Computed values

[rev-vdW-DF2//r2SCAN+rVV10] bare amorphous InGaZnO4 surface, etch step *GaCl2 + *O + HCl(g) → *GaCl2-Cl + *O-H (HCl splitting its H-Cl bond; once the site has reacted with 2 HCl), 1.16 nm² supercell (remark: not checked against measurements; one patch of a glass that a learned potential made): adsorption energy before reaction (negative if bound) = -0.73 eV
[r2SCAN+rVV10] hydrogen-passivated germanium (111) surface, reaction AsH3(g) + H* → AsH2* + H2(g) (exchange with a surface group; the two bonds swap partners) at a surface Ge atom, 1.25 nm² supercell (remark: not checked against measurements): adsorption energy before reaction (negative if bound) = -0.14 eV, reaction energy (from the separated reactants to the separated products) = -0.54 eV, reaction energy (from the separated reactants to the adsorbed products, before desorption) = -0.56 eV, desorption energy of the gaseous product = 0.02 eV
[ωB97M-V//r2SCAN+rVV10 with a CCSD(T) cluster correction] Si(100)-(2×1), with one H on each dimer atom, etch step (*Si)2(*SiH)GeF + HF(g) → (*Si)(*SiH)GeF2 + *SiH (HF breaking the Ge-Si back bond; Ge in place of the reacting Si atom), 1.18 nm² cell (remark: not checked against measurements): adsorption energy before reaction (negative if bound) = -0.50 eV, reaction energy (from the separated reactants to the product) = 0.09 eV
[r2SCAN+rVV10] otherwise H-covered 4H-SiC(000-1), reaction Al(CH3)3(g) → Al(CH3)2* + CH3* (dissociative adsorption) at two neighbouring top atoms (bare C and bare C), 0.98 nm² cell (remark: not checked against measurements): adsorption energy before reaction (negative if bound) = -0.97 eV, reaction energy (from the separated reactants to the product) = -4.10 eV